Computed values

With PBEsol, we obtain for Si: silicon with 1 Li and 1 H added, and 1 Si removed, in charge state −2, structure e72966 an energy from the start of -0.14 eV.